Calculated properties

## amorphous HfO2-La2O3-ZrO2-SiO2 (molar ratio 61.4:13.6:13.6:11.4)
r²SCAN+rVV10 results
remark: a learned potential made the glass
density: 7.500 g/cm³
Young's modulus: 116 GPa
mean coordination of the cations: 6.34
mean bond length: 2.195 Å
formation energy: -3.67 eV/atom

## amorphous TiO2-Bi2O3-Ga2O3-Ta2O5 (molar ratio 64.9:19.6:11.5:4.1)
r²SCAN with HSE06's shift results
remark: a learned potential made the glass
computed Tauc gap: 3.81 eV
refractive index at 633 nm: 2.334

## amorphous Hf0.93Al0.07O1.17N0.53
r²SCAN+rVV10 results
remark: a learned potential made the glass
density: 9.647 g/cm³
Young's modulus: 168 GPa
mean coordination of the cations: 6.04
mean bond length: 2.115 Å
formation energy: -3.03 eV/atom

## amorphous Al29W28P25Si18
r2SCAN results
remark: a learned potential made the glass
density: 7.466 g/cm³
mean coordination: 9.86
mean bond length: 2.716 Å
formation energy: -0.0203 eV/atom

## amorphous In43Sn32Al25 oxide
r²SCAN with HSE06's shift results
remark: a learned potential made the glass
refractive index at 633 nm: 1.995

## amorphous Se64.7As17S12.3Ge6
r²SCAN+D3 results
remark: a learned potential made the glass
formation energy: -0.0258 eV/atom

## amorphous SiO2-La2O3-Al2O3 (molar ratio 61.1:25:13.9)
HSE06 results
remark: a learned potential made the glass
computed gap with tail states: 5.73 eV

## amorphous Al31Ca25Si25P19 oxide
r²SCAN with HSE06's shift results
remark: a learned potential made the glass
computed Tauc gap: 6.78 eV
refractive index at 633 nm: 1.592

## amorphous Ta72Si20Ti8 oxide
r2SCAN results
remark: a learned potential made the glass
static dielectric constant: 14.4

## amorphous Te70Ga23Sb7
r2SCAN results
remark: a learned potential made the glass
static dielectric constant: 24.8

## amorphous Se30As27Ge25Ga18
r²SCAN with HSE06's shift results
remark: a learned potential made the glass
refractive index at 1550 nm: 3.951

## amorphous Si0.78H0.22 (mass density 2.096 g cm⁻³)
r²SCAN with HSE06's shift results
remark: a learned potential made the glass; this method failed a lab check: refractive index
refractive index at 633 nm: 3.727